First-principles data

Compound	Space group	Case	Functional	Remark	Result
NbFeZn2(110) slab	P4/mmm	film thickness 5.8 Å	GGA-PBEsol	-	density of states within about 0.2 eV of the Fermi level 0.795 states/eV per atom; spin polarisation near the Fermi level -23.28 %; largest spin moment on one atom 2.522 μB
PdNiBi2(11-20) slab	P-3m1	film thickness 4.2 Å	GGA-PBEsol	-	density of states within about 0.2 eV of the Fermi level 0.525 states/eV per atom
Hf5NbC6(010) slab	C2/m	film thickness 14.7 Å	r2SCAN meta-GGA	-	density of states within about 0.2 eV of the Fermi level 0.255 states/eV per atom
VTaC2(110) slab	P4/mmm	film thickness 4.3 Å	GGA-PBEsol	-	density of states within about 0.2 eV of the Fermi level 0.485 states/eV per atom
IrPd2NiGe2	P-4m2	-	GGA-PBEsol	-	density of states within about 0.2 eV of the Fermi level 0.376 states/eV per atom
Ti2CuAl	Pmmm	-	r2SCAN meta-GGA	-	density of states within about 0.2 eV of the Fermi level 0.874 states/eV per atom; mean Fermi velocity 3.295 10⁵ m/s
PtNiSi2	Pmc21	-	GGA-PBEsol	-	density of states within about 0.2 eV of the Fermi level 0.231 states/eV per atom
CoSn2 (cobalt distannide)	I4/mcm	(101) face, film thickness 6.1 Å	r2SCAN meta-GGA	-	density of states within about 0.2 eV of the Fermi level 0.633 states/eV per atom
RuCoSi2	-	(001)-oriented film, thickness ≈ 9 Å	GGA-PBEsol	-	density of states within about 0.2 eV of the Fermi level 0.469 states/eV per atom
PbSi3C3Sn	P3m1	-	PW91	doubtful: the k-mesh, or the interpolation on it, may be too coarse	density of states within about 0.2 eV of the Fermi level 0.206 states/eV per atom
MgZrRuIn	P4mm	(110) surface, 11.6 Å film	MS2	-	density of states within about 0.2 eV of the Fermi level 0.689 states/eV per atom
NiMoP2(11-20) slab	P63/mmc	film thickness 8.3 Å	GGA-PBEsol	-	density of states within about 0.2 eV of the Fermi level 0.566 states/eV per atom